1. PdTl<sub>2</sub>Br<sub>4</sub>Cl<sub>2</sub> [I4/mmm, no. 139]: PET-OMAD-S (machine-learned potential) formation energy per atom -0.69 eV/atom